Simulation summary

Within GGA-PBEsol, Sc substituting for Ti in TiBi4 (space group C2/c) (1 in 6) is found to have an electronic DOS in a window of about ±0.4 eV centered on the Fermi energy of 0.708 states/eV per atom.
In3Ga3Se8 (space group R-3m, #166) was studied in BEEF-vdW, where its electronic DOS in a window of about ±0.4 eV centered on the Fermi energy equals 0.276 states/eV per atom.
Within GGA-PBEsol, a neutral Ti vacancy in Ti2FeRh5B2 (space group P4/mbm) (40-atom cell) is found to have an electronic DOS in a window of about ±0.4 eV centered on the Fermi energy of 0.662 states/eV per atom and a largest local spin magnetic moment μ_spin of 3.127 μB.
A niobium atom occupying a tungsten lattice site in TaWGeSi3 (space group P4mm, #99) (1 in 4) was studied in r2SCAN+SOC, where its electronic DOS in a window of about ±0.4 eV centered on the Fermi energy equals 0.234 states/eV per atom.
Within GFN1-xTB (tight binding), a bismuth atom occupying a titanium lattice site (site 1 of 2) in gamma-trititanium pentoxide (1 in 12) is found to have an electronic DOS in a window of about ±0.4 eV centered on the Fermi energy of 1.329 states/eV per atom.
A neutral magnesium-on-lanthanum antisite defect in Ca3Mg8La (space group R3m, #160) (48-atom cell) was studied in optB88-vdW, where its electronic DOS in a window of about ±0.4 eV centered on the Fermi energy equals 0.689 states/eV per atom.
A zirconium atom occupying a titanium lattice site in Ti2WGe2 (space group P4/mbm, #127) (1 in 12) was studied in GGA-PBEsol, where its electronic DOS in a window of about ±0.4 eV centered on the Fermi energy equals 0.440 states/eV per atom.
Mg2Sn5 (space group P4/mbm, #127) was studied in EV93 (remark: doubtful), where its electronic DOS in a window of about ±0.4 eV centered on the Fermi energy equals 0.468 states/eV per atom.
Within r²SCAN, Ti6V2CN3 (space group Cm, #8) is found to have an electronic DOS in a window of about ±0.4 eV centered on the Fermi energy of 0.615 states/eV per atom.
Within HSE, Cl substituting for Se in AgInSe2 (space group R-3m) (1 in 26) is found to have an electronic DOS in a window of about ±0.4 eV centered on the Fermi energy of 0.071 states/eV per atom.
Within r2SCAN+SOC, a sulfur atom occupying a chlorine lattice site (3-fold site) in K4W2OCl10 (space group Fmmm, #69) (1 in 20) is found to have an electronic DOS in a window of about ±0.4 eV centered on the Fermi energy of 0.438 states/eV per atom.
Within AM05, a neutral missing selenium atom (next to 3 In and 1 Sn) in SnGeIn4Se8 (space group R3m, #160) (28-atom cell) is found to have an electronic DOS in a window of about ±0.4 eV centered on the Fermi energy of 0.128 states/eV per atom.
Within r2SCAN+SOC, Re4Al11 (space group P-1) is found to have an electronic DOS in a window of about ±0.4 eV centered on the Fermi energy of 0.205 states/eV per atom.
Within HSE, HfZr5In6 (space group Immm) is found to have an electronic DOS in a window of about ±0.4 eV centered on the Fermi energy of 0.501 states/eV per atom.
Within HSE, Pt5Ni7 (space group C2/m, #12) is found to have an electronic DOS in a window of about ±0.4 eV centered on the Fermi energy of 0.280 states/eV per atom, a spin polarisation near the Fermi level of -15.48 % and a largest local spin magnetic moment μ_spin of 1.201 μB.
Within MGGAC, CaNi4Si2 (space group I4/mcm, #140) is found to have an electronic DOS in a window of about ±0.4 eV centered on the Fermi energy of 0.576 states/eV per atom.
CrIrAl2 (space group Fm-3m) was studied in TM, where its electronic DOS in a window of about ±0.4 eV centered on the Fermi energy equals 0.652 states/eV per atom, its spin polarisation near the Fermi level equals -55.27 % and its largest local spin magnetic moment μ_spin equals 2.795 μB.
Within r²SCAN, a neutral missing oxygen atom (next to 3 Ga and 1 In) in CuInGa4O8 (space group F-43m, #216) (28-atom cell) is found to have an electronic DOS in a window of about ±0.4 eV centered on the Fermi energy of 0.361 states/eV per atom, a total spin magnetic moment of the cell of 0.000 μB and a largest local spin magnetic moment μ_spin of 0.000 μB.
Within HSE, a titanium atom occupying a niobium lattice site in Nb2PdSi2 (space group P4/mbm, #127) (1 in 12) is found to have an electronic DOS in a window of about ±0.4 eV centered on the Fermi energy of 0.417 states/eV per atom.
Nb2IrPdSi2 (space group Pmc21, #26) was studied in r2SCAN+SOC, where its electronic DOS in a window of about ±0.4 eV centered on the Fermi energy equals 0.468 states/eV per atom.
Within HSE, Nb2CuAl3 (space group P63/mmc, #194) is found to have an electronic DOS in a window of about ±0.4 eV centered on the Fermi energy of 0.182 states/eV per atom.
A neutral missing gold atom (site 3 of 3) in Y2Au4ZnGa3 (space group P-4m2, #115) (30-atom cell) was studied in optB88-vdW, where its electronic DOS in a window of about ±0.4 eV centered on the Fermi energy equals 0.529 states/eV per atom.
Within GGA-PBEsol, a carbon atom occupying a nitrogen lattice site (site 1 of 2) in dimanganese nitride (space group P-31m, #162) (1 in 9) is found to have an electronic DOS in a window of about ±0.4 eV centered on the Fermi energy of 0.929 states/eV per atom, a spin polarisation near the Fermi level of 9.35 %, a total spin magnetic moment of the cell of 31.36 μB and a largest local spin magnetic moment μ_spin of 1.682 μB.
A neutral gallium-on-tin antisite defect in Ti6GaSn2 (space group P31m, #157) (27-atom cell) was studied in rev-vdW-DF2, where its electronic DOS in a window of about ±0.4 eV centered on the Fermi energy equals 1.040 states/eV per atom.